{"compound": "cleavage of one I atom from adsorbed SiI2N(CH3)2 to form SiIN(CH3)2* and I* on the Sc/Si termination of ScSi(010) (axes chosen so that c < a < b)", "method": "harmonic transition-state theory on RPBE//rev-vdW-DF2", "remark": "the saddle is mainly another motion than the bond's breaking; a reactant or product has no intact minimum", "log10 of the forward rate constant in s⁻¹ (200 °C)": 11.5, "log10 of the forward rate constant in s⁻¹ (300 °C)": 11.6, "log10 of the forward rate constant in s⁻¹ (400 °C)": 11.7}
{"compound": "scission of surface-bound SiF3CH3 into surface-bound CH3 and SiF3 on Pt(111)", "method": "harmonic transition-state theory on optB88-vdW//rev-vdW-DF2", "remark": "the same calculation in rev-vdW-DF2 missed its lab check on barriers", "log10 of the forward rate constant in s⁻¹ (200 °C)": -2.1, "log10 of the forward rate constant in s⁻¹ (300 °C)": 0.2, "log10 of the forward rate constant in s⁻¹ (400 °C)": 1.9, "log10 of the backward rate constant in s⁻¹ (300 °C, per site at unit coverages)": -6.1, "log10 of the reaction probability per collision from the gas (300 °C)": -11.9}
{"compound": "the reaction MoI4* → MoI3* + I* on Si-terminated Mo3Si(110) precovered with 3.7 N(CH3)2 per nm²", "system": "1.35 nm² cell", "method": "harmonic transition-state theory on RPBE//rev-vdW-DF2", "remark": "the layer rearranges into a higher form than its reference, and a lower one may exist; the barrier may be too high, as the path starts above the reactants' lowest state; the search may have missed a lower arrangement of the layer; may be too fast, as any rise to the separated fragments isn't counted; the reactant is unbound in this method, so this means little", "log10 of the forward rate constant in s⁻¹ (200 °C)": -1.2, "log10 of the forward rate constant in s⁻¹ (300 °C)": 1.2, "log10 of the forward rate constant in s⁻¹ (400 °C)": 2.9}
{"compound": "TaF5* → TaF4* + F* on Si-terminated TaSi2(10-12) with 15.7 F nm⁻² preadsorbed", "system": "A = 1.53 nm²", "method": "harmonic transition-state theory on r2SCAN+rVV10//rev-vdW-DF2", "remark": "the same calculation in rev-vdW-DF2 missed its lab check on clean surfaces' barriers; the surface itself rearranges; the layer rearranges into a lower form than its reference; an adsorbed state may be short-lived; it may split as it lands; the layer has a lower arrangement that the search missed; counts from the reactant's rearranged layer; the search may have missed a lower arrangement of the layer; may include a further rebuilding of the surface; may be too fast, as any rise to the separated fragments isn't counted", "log10 of the forward rate constant in s⁻¹ (200 °C)": 5.5, "log10 of the forward rate constant in s⁻¹ (300 °C)": 6.7, "log10 of the forward rate constant in s⁻¹ (400 °C)": 7.5}
{"compound": "CH3CH(CH3)OH* → CH3CH(CH3)O* + H* on Mo(110) precovered with 1.8 CH2CHCHCH2/nm²", "system": "A = 1.12 nm²", "method": "harmonic transition-state theory on optB88-vdW//rev-vdW-DF2", "remark": "the same calculation in rev-vdW-DF2 missed its lab check on clean surfaces' barriers; the layer has a lower arrangement that the search missed; may be too fast, as any rise to the separated fragments isn't counted", "log10 of the forward rate constant in s⁻¹ (200 °C)": 11.7, "log10 of the forward rate constant in s⁻¹ (300 °C)": 12.0, "log10 of the forward rate constant in s⁻¹ (400 °C)": 12.2}
{"compound": "dissociation of Ta(CH3)2* into Ta(CH2)(CH3)* and H* on N-terminated ε-TaN(10-11)", "method": "harmonic transition-state theory on RPBE//rev-vdW-DF2", "log10 of the forward rate constant in s⁻¹ (200 °C)": 8.2, "log10 of the forward rate constant in s⁻¹ (300 °C)": 9.0, "log10 of the forward rate constant in s⁻¹ (400 °C)": 9.7, "log10 of the backward rate constant in s⁻¹ (300 °C, per site at unit coverages)": 6.5}
{"compound": "reaction Zr(N(CH3)2)* → Zr(CH3NCH2)* + H* on Al-terminated D023-ZrAl3(110)", "method": "harmonic transition-state theory on RPBE//rev-vdW-DF2", "remark": "the barrier may be too low, as DFT didn't follow the whole path", "log10 of the forward rate constant in s⁻¹ (200 °C)": 0.3, "log10 of the forward rate constant in s⁻¹ (300 °C)": 2.3, "log10 of the forward rate constant in s⁻¹ (400 °C)": 3.7, "log10 of the backward rate constant in s⁻¹ (300 °C, per site at unit coverages)": 7.9}
{"compound": "reaction Al(Me-amd)I2* → Al(Me-amd)I* + I* on Al/Cu-terminated θ-CuAl2(101)", "system": "Me-amd: N,N'-dimethylacetamidinate", "method": "harmonic transition-state theory on r2SCAN+rVV10//rev-vdW-DF2", "remark": "the same calculation in rev-vdW-DF2 missed its lab check on barriers; the saddle has no imaginary mode on a rigid slab", "log10 of the forward rate constant in s⁻¹ (200 °C)": 12.7, "log10 of the forward rate constant in s⁻¹ (300 °C)": 12.7, "log10 of the forward rate constant in s⁻¹ (400 °C)": 12.7, "log10 of the backward rate constant in s⁻¹ (300 °C, per site at unit coverages)": 9.4, "log10 of the reaction probability per collision from the gas (300 °C)": 0.0}
{"compound": "reaction CuH* → Cu* + H* on Al/Cu-terminated η2-CuAl(001) (axes b < c < a)", "method": "harmonic transition-state theory on rev-vdW-DF2", "remark": "this method missed its lab check on barriers", "log10 of the forward rate constant in s⁻¹ (200 °C)": 3.0, "log10 of the forward rate constant in s⁻¹ (300 °C)": 4.8, "log10 of the forward rate constant in s⁻¹ (400 °C)": 6.1, "log10 of the backward rate constant in s⁻¹ (300 °C, per site at unit coverages)": 9.1}
{"compound": "reaction CoCp2* + O* → Co(Cp)* + cyclo[CH(O)CHCHCHCH]* on Co(0001)", "method": "harmonic transition-state theory on r2SCAN+rVV10//rev-vdW-DF2", "remark": "the same calculation in rev-vdW-DF2 missed its lab check on barriers; its magnetic state may differ from rev-vdW-DF2's; only an estimate, as no saddle converged", "log10 of the forward rate constant in s⁻¹ (200 °C, per site at unit coverages)": 3.3, "log10 of the forward rate constant in s⁻¹ (300 °C, per site at unit coverages)": 4.9, "log10 of the forward rate constant in s⁻¹ (400 °C, per site at unit coverages)": 6.0, "log10 of the backward rate constant in s⁻¹ (300 °C, per site at unit coverages)": -3.2}
{"compound": "the reaction Si2H6* → SiH3SiH2* + H* on Si-terminated MnP-type RhSi(011) (axes b < a < c) precovered with 4.4 PF3 per nm²", "system": "1.58 nm² cell", "method": "harmonic transition-state theory on optB88-vdW//rev-vdW-DF2", "remark": "the same calculation in rev-vdW-DF2 missed its lab check on clean surfaces' barriers; an adsorbed state may be short-lived", "log10 of the forward rate constant in s⁻¹ (200 °C)": 8.7, "log10 of the forward rate constant in s⁻¹ (300 °C)": 9.1, "log10 of the forward rate constant in s⁻¹ (400 °C)": 9.4, "log10 of the backward rate constant in s⁻¹ (300 °C, per site at unit coverages)": 9.2}
{"compound": "conversion of adsorbed IrF2 and adsorbed hydrogen into adsorbed IrF and adsorbed HF on Ir(100)", "method": "harmonic transition-state theory on r2SCAN+rVV10//rev-vdW-DF2", "remark": "the same calculation in rev-vdW-DF2 missed its lab check on barriers", "log10 of the forward rate constant in s⁻¹ (200 °C, per site at unit coverages)": 6.8, "log10 of the forward rate constant in s⁻¹ (300 °C, per site at unit coverages)": 7.8, "log10 of the forward rate constant in s⁻¹ (400 °C, per site at unit coverages)": 8.5, "log10 of the backward rate constant in s⁻¹ (300 °C, per site at unit coverages)": 5.1}